Q: What does LDA give for VGe<sub>2</sub>Sb (R3m) (+2.4% biaxial strain parallel to (0001))?
A: The theoretical band gap is 0.00 eV.

Q: What does r2SCAN+rVV10 give for Ge<sub>2</sub>SiC (P3m1) (under 1 GPa)?
A: The theoretical band gap is 0.00 eV.